Calculated properties

Crystal & Method & Remark & Bond dissociation energy (BDE) at 0 K [eV] \\
\hline
MgS → Mg + S (gas phase) & ωB97M-V//ωB97X-D3(BJ) & not checked against measurements & 1.96 \\
F atom loss from gaseous VOF3 to form VOF2 & ωB97M-V//ωB97X-D3(BJ) & not checked against measurements & 4.76 \\
the gas-phase dissociation Hf(MeCp)2Me(OMe) → Hf(MeCp)2(OMe) + CH3 & r2SCAN-D4//ωB97X-D3(BJ) & not checked against measurements & 2.57 \\
gas-phase dissociation SiF3(OiPr) → SiF2(OiPr) + F & r2SCAN-D4//ωB97X-D3(BJ) & not checked against measurements & 6.87 \\
O atom loss from gaseous RuOI to form RuI & r2SCAN-D4//ωB97X-D3(BJ) & not checked against measurements; a ground state's spin is unsure & 5.21 \\
the gas-phase dissociation AlCl2Br → AlClBr + Cl & CCSD(T)//ωB97X-D3(BJ) & not checked against measurements & 4.93 \\
PH2(OH) → PH2 + OH (gas phase) & r2SCAN-D4//ωB97X-D3(BJ) & not checked against measurements & 3.57 \\
gas-phase dissociation GaMe(AsH3) → GaMe + AsH3 & r2SCAN-D4//ωB97X-D3(BJ) & not checked against measurements & 0.11 \\